| Formula | Space group | Theory | Incompressibility [GPa] |
|---|---|---|---|
| Co2Ni4Al9 | R3 | MEAM (force field) | 118 |